Calculated properties

| Crystal | Space group | System | Method | Result |
|---|---|---|---|---|
| U6Ni6Sb5As3 | R3 | - | r2SCAN+rVV10 | computed minimum direct band gap 0.33 eV |
| SrZn2P2 | P-3m1 | - | r2SCAN | electronic contribution to the dielectric constant 9.52; lowest Γ-point optical vibrational wavenumber 86 1/cm; highest optical phonon frequency for q → 0 including the nonanalytic term 321 1/cm |
| CsAuF3 | I4/mmm | - | r2SCAN | net magnetization 0.0 μB per atom |
| Lu2Se3 | Pnma | - | HSE06 | computed minimum direct band gap 1.11 eV |
| RbTlCl4 | I41/a | start: HSE06 | GW (G₀W₀@HSE06) | computed bandgap energy 5.6 eV |
| ZnHfF6 | P42/m | - | r2SCAN | calculated density 6.70 g cm⁻³; energy above the convex hull of competing phases 35 meV atom⁻¹; cohesive energy Ec 5.12 eV atom⁻¹ |
| K2O2 | I41/acd | - | PBE | net magnetization 0.0 μB per atom |
| ZnNiF4 | Cmmm | - | r2SCAN | net magnetization 0.0 μB per atom |
| Fe4Br2Cl13 | P-1 | - | r2SCAN+rVV10 | calculated density 2.97 g cm⁻³; energy above the convex hull of competing phases 66 meV atom⁻¹; cohesive energy Ec 3.01 eV atom⁻¹ |
| AlHTe | R-3 | - | HSE06 | computed bandgap energy 4.1 eV |
| KAgI2 | Pna21 | - | HSE06 | computed minimum direct band gap 3.59 eV |
| Ba4Ni3O9 | P312 | - | r2SCAN+U | ΔHf -2.0 eV atom⁻¹ |
| CaSc2TiS6 | C2/m | - | HSE06 | computed bandgap energy 1.7 eV |
| Na4MgO3 | P-1 | - | r2SCAN | mean atomic volume 14 Å³ per atom |
| ordered Sr0.5Ca1.5Sn | I-42d | - | HSE06 | computed bandgap energy 1.0 eV |
| BiHf2O3F5 | Cm | - | HSE06 | ΔHf -3.1 eV atom⁻¹ |
| LiTaN2 | P63/mmc | nonmagnetic calculation | r2SCAN | ΔHf -0.9 eV atom⁻¹ |
| Na2Li2PbO4 | Cmcm | - | r2SCAN | computed minimum direct band gap 1.91 eV |
| Cu2SnBr6 | R-3 | - | HSE06 | computed bandgap energy 1.4 eV |
| YFe3Co2 | Imm2 | - | r2SCAN | largest site-resolved magnetic moment 3.20 μB; spontaneous magnetization 1.51 T; absolute DOS spin polarization at EF 54 %; energy change from FM to the most stable non-FM ordering 197 meV per magnetic atom |
| La4Cu3IrO12 | P-1 | - | r2SCAN | calculated density 7.70 g cm⁻³; cohesive energy Ec 5.72 eV atom⁻¹; electronic density of states at the Fermi level N(EF) 0.114 per eV per atom |
| SrMn4O8 | I4/m | - | r2SCAN+U | ΔHf -2.1 eV atom⁻¹ |
| CsFeVSe4 | I-4 | - | r2SCAN | calculated density 4.33 g cm⁻³; cohesive energy Ec 3.78 eV atom⁻¹ |
| SbOF | P212121 | - | PBE | net magnetization 0.0 μB per atom |
| CuMnF4 | I4/mcm | - | HSE06 | ΔHf -2.4 eV atom⁻¹ |
| YReSi | P-62m | - | r2SCAN | ΔHf -0.4 eV atom⁻¹ |
| Rb2WO4 | C2/m | - | r2SCAN | ΔHf -2.4 eV atom⁻¹ |
| SrBe2N2 | I4/mcm | - | r2SCAN+rVV10 | G-modulus 77 GPa; modulus of elasticity 190 GPa |
| TiNbSn | P63/mmc | - | r2SCAN | compression modulus 140 GPa |
| Ta2NbB4S2 | P3m1 | - | r2SCAN+rVV10 | computed bandgap energy 0.0 eV |
| KNi2S3 | R-3m | - | r2SCAN+rVV10 | calculated density 3.54 g cm⁻³; energy above the convex hull of competing phases 19 meV atom⁻¹; cohesive energy Ec 4.07 eV atom⁻¹ |
| (SOCl2)2(Cl2) | P-1 | - | r2SCAN+D4 | ΔHf -0.6 eV atom⁻¹ |